Computed values

When a (010)-oriented surface of orthorhombic CsHgSb (space group Pbca) is calculated with r²SCAN, the surface energy is 0.12 J/m².
When the (10-17) surface of V4C3 (space group R-3m) is calculated with r²SCAN, the surface energy is 1.93 J/m².
We ran r2SCAN+U on the (22-1) surface of Hg3WO4 (space group C2/c) and found that its surface energy is 0.24 J/m².
We ran r²SCAN on the (121) surface of NaCoPdO4 (space group Imma) (no spin) (remark: may be polar) and found that its surface energy is 1.36 J/m².
When the (312) surface of ZnBe2Te3 (space group Imm2) is calculated with r²SCAN, the surface energy is 0.39 J/m².
We ran r²SCAN on a (10-12)-oriented surface of trigonal La₃Ga₃Al₂SnO₁₄ (space group P321) and found that its surface energy is 1.52 J/m².
When a (110)-oriented surface of cubic LiZr₃TaN₆ (space group Ia-3) is calculated with r²SCAN, the surface energy is 1.00 J/m².
We ran r²SCAN on the (310) surface of HfZr3N4 (space group Pm-3m) and found that its surface energy is 2.12 J/m².
We ran r²SCAN on a (321)-oriented surface of tetragonal Al₂MoN₄ (space group I-42d) (remark: may be polar) and found that its surface energy is 2.14 J/m².
When a (10-13)-oriented surface of hexagonal YVB₄ (space group P6/mmm) is calculated with r²SCAN, the surface energy is 2.50 J/m².
We ran r²SCAN on the (114) surface of NbW2 (space group I4/mmm) and found that its surface energy is 3.38 J/m².
We ran r²SCAN on a (321)-oriented surface of cubic Ir₄Zn₃Al (space group Im-3m) and found that its surface energy is 2.35 J/m².
When a (112)-oriented surface of tetragonal PaSn₄ (space group I4/m) is calculated with GGA-PBEsol, the surface energy is 0.90 J/m².
We ran r2SCAN+rVV10 on a (100)-oriented surface of tetragonal B₂AsP (space group P-4m2) and found that its surface energy is 2.02 J/m².
When a (01-15)-oriented surface of rhombohedral AgGe₂SbTe₄ (space group R3m) is calculated with r2SCAN+rVV10 (remark: perhaps lowered by a distortion), the surface energy is 0.44 J/m².
We ran r2SCAN+rVV10 on a (100)-oriented surface of tetragonal InAl₄Bi₂Sb₃ (space group I-4m2) and found that its surface energy is 0.63 J/m².
We ran r²SCAN on the (11-1) surface of YInO2F2 (space group P21) and found that its surface energy is 0.80 J/m².
When a (10-14)-oriented surface of hexagonal YGaAl (space group P6₃/mmc) is calculated with r²SCAN, the surface energy is 1.20 J/m².
When a (010)-oriented surface of monoclinic Na₂SnGeS₃ (space group Cm) is calculated with r²SCAN, the surface energy is 0.43 J/m².
We ran r²SCAN on a (021)-oriented surface of orthorhombic MnIrSn (space group Cmcm) and found that its surface energy is 1.28 J/m².
When a (110)-oriented surface of tetragonal Tl₂PbBi₂ (space group I4mm) is calculated with r2SCAN+rVV10 (remark: perhaps lowered by a distortion), the surface energy is 0.40 J/m².
We ran r²SCAN on a (0001)-oriented surface of rhombohedral Sc₂In₂Te₃Se (space group R3m) and found that its surface energy is 0.13 J/m².
We ran r2SCAN+U on a (01-12)-oriented surface of rhombohedral AlCrO₃ (space group R3c) and found that its surface energy is 1.76 J/m².
We ran r2SCAN+rVV10 on a (112)-oriented surface of α-Ba₂ZrF₈ and found that its surface energy is 0.60 J/m².